DFT results

According to PBE, wurtzite magnesium selenide has a computed band gap of 2.55 eV. Experiment gives MgSe (zinc blende, F-43m) a band gap of 4.05 eV (300 K).
At the PET-OMAD-S (machine-learned potential) level, inverse perovskite Ti3InC shows a volume of 14.8 Å³/atom.